1. α-Li3AlH6: r²SCAN ω_max 1665 cm-1, phonon band center 745 cm-1, Debye temperature from the first moment of the phonon density of states 1429 K, largest frequency gap in the phonon band structure 214 cm-1, energy of zero-point lattice vibrations 138.5 meV per atom, specific heat capacity at constant volume cV (T = 298 K) 2.21 J/g·K